TaNb₃Fe₈ in R3m, manganese on the iron site (Mn_Fe) (site 2 of 4), on 1 of 32 sublattice sites by PBEsol → density of states within about 0.4 eV of the Fermi level 1.333 states/eV per atom, spin polarisation near the Fermi level -4.69 %, net spin moment of the cell 25.95 μB, largest spin moment on one atom 1.087 μB
CeRu2CP in Cmcm by PBEsol → density of states within about 0.4 eV of the Fermi level 1.557 states/eV per atom
Cu₃In₇ in Im-3m by r2SCAN+D3(BJ)-ATM → density of states within about 0.4 eV of the Fermi level 0.367 states/eV per atom
L12-ordered CoPt₃, hafnium on the cobalt site (Hf_Co), on 1 of 8 sublattice sites by PBEsol+SOC → density of states within about 0.4 eV of the Fermi level 1.333 states/eV per atom, net spin moment of the cell 19.37 μB, largest spin moment on one atom 1.977 μB, largest orbital moment on one atom, in size 0.066 μB
CoZnO₂ in Pc by HSE06 → density of states within about 0.4 eV of the Fermi level 0.000 states/eV per atom, largest spin moment on one atom 2.437 μB
CaAl2Si2 in P63/mmc, Pb substituting for Si, 1 in 12 by HSE06 → density of states within about 0.4 eV of the Fermi level 0.116 states/eV per atom
BaSbAs₂ in C2/m by mTASK → density of states within about 0.4 eV of the Fermi level 0.034 states/eV per atom
Ca3Au4Sn in R-3m, neutral Ca vacancy (8-fold site), 32-atom cell by r2SCAN-L → density of states within about 0.4 eV of the Fermi level 0.376 states/eV per atom